First-principles data

bare wurtzite ZnO(10-10), ligand transfer O* + COCl2 → O-COCl* + Cl*, which hands Cl to a top Zn atom (originally bonded to 3 O), 1.34 nm² cell / r2SCAN+rVV10 / new chlorine–zinc bond length in the product 2.28 angstrom / new carbon–oxygen bond length in the product 1.29 angstrom